r²SCAN predicts that Sc2Pt3Si5 (space group Cmc21) has a bulk resistivity times mean free path along the axis where the product is largest of 124 ×10⁻¹⁶ Ω m².

r²SCAN gives La6Zn3Al (space group P21/m) a bulk resistivity times mean free path along the axis where the product is largest of 43.9 ×10⁻¹⁶ Ω m².

r²SCAN gives Cu2Pd3Ti4 (space group C2/m, No. 12) a bulk resistivity times mean free path along the axis where the product is largest of 20.9 ×10⁻¹⁶ Ω m².

r²SCAN gives Hf4CuSi (space group P4/mcc) a bulk resistivity times mean free path along the axis where the product is largest of 20.2 ×10⁻¹⁶ Ω m².

r²SCAN gives RuYLa2Ba (space group P4/mmm, No. 123) a bulk resistivity times mean free path along the axis where the product is largest of 23.4 ×10⁻¹⁶ Ω m².

r²SCAN gives AgMg2Ba (space group R3m, No. 160) a bulk resistivity times mean free path along the axis where the product is largest of 32.0 ×10⁻¹⁶ Ω m² and a degree of spin polarization of the current of -15 %.

r²SCAN predicts that Ti3Pd3Au2 (space group P4/mmm) has a bulk resistivity times mean free path along the axis where the product is largest of 54.2 ×10⁻¹⁶ Ω m².

r²SCAN gives Os2NbTa3 (space group Cmmm, No. 65) a bulk resistivity times mean free path along the axis where the product is largest of 24.4 ×10⁻¹⁶ Ω m².

r²SCAN predicts that In2Au2Ac (space group I4/mmm, No. 139) has a bulk resistivity times mean free path along the axis where the product is largest of 21.5 ×10⁻¹⁶ Ω m².

r2SCAN+U gives CoAg6F12 (space group P-1, No. 2) a bulk resistivity times mean free path along the axis where the product is largest of 170 ×10⁻¹⁶ Ω m² and a degree of spin polarization of the current of 100 %.

r2SCAN+rVV10 predicts that RhLa5S4 (space group I4/mmm, No. 139) has a bulk resistivity times mean free path along the axis where the product is largest of 36.6 ×10⁻¹⁶ Ω m².

r2SCAN+rVV10 gives InAg2SiTe4 (space group Fmm2, No. 42) a bulk resistivity times mean free path along the axis where the product is largest of 253 ×10⁻¹⁶ Ω m².

r²SCAN predicts that RhCeGe (space group Pnma, No. 62) has a bulk resistivity times mean free path along the axis where the product is largest of 23.5 ×10⁻¹⁶ Ω m² and a degree of spin polarization of the current of -56 %.

r²SCAN predicts that RuCaAs2 (space group P4/nmm, No. 129) has a bulk resistivity times mean free path along the axis where the product is largest of 358 ×10⁻¹⁶ Ω m².

r2SCAN+rVV10 gives Ba2Au2Bi (space group Immm) a bulk resistivity times mean free path along the axis where the product is largest of 61.4 ×10⁻¹⁶ Ω m².

r²SCAN predicts that Ga4PtNi3La2 (space group P-4m2, No. 115) has a bulk resistivity times mean free path along the axis where the product is largest of 26.7 ×10⁻¹⁶ Ω m².

r²SCAN gives Ni3Ca5 (space group I4/mcm, No. 140) a bulk resistivity times mean free path along the axis where the product is largest of 39.9 ×10⁻¹⁶ Ω m².

r²SCAN predicts that AuPd14Mg (space group Amm2, No. 38) has a bulk resistivity times mean free path along the axis where the product is largest of 14.1 ×10⁻¹⁶ Ω m² and a degree of spin polarization of the current of 13 %.

r²SCAN gives Zr3TiAs2P2 (space group P3m1) a bulk resistivity times mean free path along the axis where the product is largest of 48.6 ×10⁻¹⁶ Ω m².

r2SCAN+rVV10 gives Hf3Po2 (space group I4/mmm) a bulk resistivity times mean free path along the axis where the product is largest of 108 ×10⁻¹⁶ Ω m².

r²SCAN predicts that Zn2MgCa8 (space group C2/m, No. 12) has a bulk resistivity times mean free path along the axis where the product is largest of 32.8 ×10⁻¹⁶ Ω m² and a degree of spin polarization of the current of 24 %.

r²SCAN predicts that SnGa5 (space group Immm, No. 71) has a bulk resistivity times mean free path along the axis where the product is largest of 8.07 ×10⁻¹⁶ Ω m².

r²SCAN predicts that Sn4IrRh2 (space group C2/m, No. 12) has a bulk resistivity times mean free path along the axis where the product is largest of 42.4 ×10⁻¹⁶ Ω m².

r²SCAN predicts that IrPtSr2N2 (space group Pmmm, No. 47) has a bulk resistivity times mean free path along the axis where the product is largest of 143 ×10⁻¹⁶ Ω m².

r2SCAN+rVV10 gives BaAsN (space group C2/m, No. 12) a bulk resistivity times mean free path along the axis where the product is largest of 52.5 ×10⁻¹⁶ Ω m².

r²SCAN predicts that Zn6AuPd (space group P4/mmm, No. 123) has a bulk resistivity times mean free path along the axis where the product is largest of 13.4 ×10⁻¹⁶ Ω m².

r²SCAN predicts that La6Ir3Sb (space group P21/m) has a bulk resistivity times mean free path along the axis where the product is largest of 62.7 ×10⁻¹⁶ Ω m².

r²SCAN predicts that AlPdZr4 (space group I422, No. 97) has a bulk resistivity times mean free path along the axis where the product is largest of 24.4 ×10⁻¹⁶ Ω m².

r²SCAN gives Zn4Ag4Ba (space group I4/m, No. 87) a bulk resistivity times mean free path along the axis where the product is largest of 20.3 ×10⁻¹⁶ Ω m².

r²SCAN predicts that Co2YLa2 (space group C2/c, No. 15) has a bulk resistivity times mean free path along the axis where the product is largest of 36.4 ×10⁻¹⁶ Ω m².

r²SCAN gives V3NiP2 (space group Pmc21) a bulk resistivity times mean free path along the axis where the product is largest of 39.0 ×10⁻¹⁶ Ω m².

r²SCAN predicts that AlNi4Y4 (space group C2/m, No. 12) has a bulk resistivity times mean free path along the axis where the product is largest of 25.6 ×10⁻¹⁶ Ω m².